Calculated properties

AgGaSnSe4 (I-4) was studied in r²SCAN, where its ρ_calc equals 5.28 g cm⁻³, its ΔE vs. competing phases equals 2 meV per atom and its cohesive energy per atom equals 3.22 eV atom⁻¹. In the lab, AgGaSnSe4 (tetragonal) shows a density of 5.419 g/cm³ (calculated from X-ray cell).